At the HSE06+D3 level, the sodium palladium sulfide Na2PdS2 (Cmc2_1, #36) (remark: with a line 99% as strong at 359 cm⁻¹) shows a frequency of the strongest Raman line in HSE06 of 309 cm⁻¹.
At the HSE06 level, orthorhombic BaI2 (Pnma, #62) (remark: with a line 69% as strong at 58 cm⁻¹) shows a frequency of the strongest Raman line in HSE06 of 94 cm⁻¹.
At the HSE06 level, FeSeO4 (Cmcm, #63) (remark: with a line 69% as strong at 903 cm⁻¹) shows a frequency of the strongest Raman line in HSE06 of 811 cm⁻¹.